DFT results

formula  symmetry  theory  electronic density of states near the Fermi level (within about 0.4 eV) [states/eV per atom]
InSn2Sb3  Cm  optPBE-vdW  0.337